{"formula": "MoNbSSe3", "sg": "P3m1", "case": "neutral S-site vacancy, vs. pure elements, 24 atoms/cell", "xc": "PBE+D3(BJ)", "ΔEf [eV]": 3.07}
{"formula": "HfO8TiZr2", "sg": "I-4", "case": "neutral O-site vacancy (3-fold site), vs. pure elements, 24 atoms/cell", "xc": "MACE-MPA-0 (machine-learned potential)", "ΔEf [eV]": 5.41}
{"formula": "TiPtSSe3", "sg": "P3m1", "case": "neutral H interstitial, 24-atom cell, from the pure elements", "xc": "rev-vdW-DF2", "remark": "doubtful: it includes the strain energy of another functional's geometry", "ΔEf [eV]": 0.72}
{"formula": "β-MoB2", "sg": "R-3m", "case": "neutral H interstitial, 24-atom cell, Mo-rich", "xc": "r2SCAN", "ΔEf [eV]": 1.06}
{"formula": "HfN3NbZr", "sg": "Imm2", "case": "neutral Nb-site vacancy, vs. pure elements, 30 atoms/cell", "xc": "r2SCAN", "ΔEf [eV]": 0.54}
{"formula": "HgZn7S6Se2", "sg": "Cm", "case": "neutral Zn-on-S antisite (site 5 of 6), 32-atom cell, from the pure elements", "xc": "PET-OMAD-S (machine-learned potential)", "ΔEf [eV]": 4.35}
{"formula": "Ge3N8Si3", "sg": "R3", "case": "neutral Ge-site vacancy, vs. pure elements, 28 atoms/cell", "xc": "r2SCAN", "remark": "doubtful: it includes the strain energy of another functional's geometry", "ΔEf [eV]": 8.09}
{"formula": "CdMgS4Zn2", "sg": "P3m1", "case": "neutral Mg-site vacancy, vs. pure elements, 32 atoms/cell", "xc": "MACE-MPA-0 (machine-learned potential)", "ΔEf [eV]": 4.92}
{"formula": "O8Ru3Ti", "sg": "R-3", "case": "neutral O-site vacancy (next to 2 Ru and 1 Ti), vs. pure elements, 24 atoms/cell", "xc": "MACE-MPA-0 (machine-learned potential)", "ΔEf [eV]": 2.77}
{"formula": "CdZnIn4O8", "sg": "F-43m", "case": "neutral In interstitial, 28-atom cell, from the pure elements", "xc": "PBE+D3", "remark": "doubtful: it includes the strain energy of another functional's geometry", "ΔEf [eV]": 4.46}
{"formula": "δ′-NbN", "sg": "P63/mmc", "case": "neutral N vacancy, 36-atom cell, N-rich", "xc": "r2SCAN", "ΔEf [eV]": 3.28}
{"formula": "SbSeI", "sg": "Pnma", "case": "neutral F interstitial, 24-atom cell, from the pure elements", "xc": "PBE+D3(BJ)", "ΔEf [eV]": -1.43}
{"formula": "GeSi", "sg": "R3m", "case": "neutral Ge-site vacancy (site 1 of 4), Ge-rich environment, 32 atoms per supercell", "xc": "PBE", "remark": "doubtful", "ΔEf [eV]": 3.03}
{"formula": "ZnCdTi2O6", "sg": "R3", "case": "neutral Zn vacancy, 40-atom cell, from the pure elements", "xc": "r2SCAN", "ΔEf [eV]": 6.44}
{"formula": "Ge2O8SiSn", "sg": "Imm2", "case": "neutral Ge-site vacancy (site 2 of 2), vs. pure elements, 36 atoms/cell", "xc": "PBE+D3(BJ)", "remark": "doubtful: it includes the strain energy of another functional's geometry", "ΔEf [eV]": 10.38}
{"formula": "2H-CSi", "sg": "P63mc", "case": "neutral C antisite on the Si site, -0.75% biaxial (0001) strain, 48-atom supercell, Si-rich conditions", "xc": "PET-OMat-S (machine-learned potential)", "ΔEf [eV]": 3.55}